First-principles data

Compound	Symmetry	Case	Method	Remark	Result
cubic Os2TiGe	#225	-	DFT-LDA	-	electronic density of states near the Fermi level (within about 0.2 eV) 0.061 states/eV per atom
RhCu2Zn3	P4/mmm	-	DFT (PBEsol)	-	formation energy per atom -0.21 eV atom⁻¹
tetragonal Ga2CuTi	#123	-	r2SCAN+D3(BJ)-ATM	-	electronic density of states near the Fermi level (within about 0.2 eV) 0.386 states/eV per atom; avg. Fermi velocity v_F 5.174 10⁵ m/s
RbCdIrBr6	P312	-	HISS	-	volume 34.8 Å³/atom
tetragonal Pd3NbMg2	#123	ε_biax = +2% in the (100) plane	DFT (r2SCAN)	without LO-TO splitting	highest optical phonon frequency at Γ 272 cm-1
Mo2IrNi	Cmmm	-	DFT (PBEsol)	-	min. optical phonon freq. at Γ (imag. as negative) 89.42 cm-1; EPC constant λ 0.525; electron mean free path at 300 K 5.824 nm
tetragonal ZnNiY2	#123	-	MACE-MPA-0 (machine-learned potential)	-	formation energy per atom -0.37 eV atom⁻¹
orthorhombic ZnCu2SiSe2Te2	#42	+1% strain applied along the [001] axis	LDA+U	-	strain energy E_s 0.353 meV atom⁻¹; axial stress under uniaxial loading (tensile positive) 0.519 GPa
Sn3Pb2Si3	Amm2	-	DFT (PBEsol)	-	formation energy per atom 0.26 eV atom⁻¹
K3RbBeP2	R3m	-	DFT (r2SCAN)	doubtful	directional harmonic mean hole mass ⟨1/m_h*⟩⁻¹ 2.981 m_e
orthorhombic Hg2ZnCdSTe3	#38	-	DFT (PBEsol)	without LO-TO splitting	highest optical phonon frequency at Γ 231 cm-1
TiAl3-type Pd3Ta	-	ε_biax = +3% in the (001) plane	EAM (force field)	-	min. optical phonon freq. at Γ (imag. as negative) 95.02 cm-1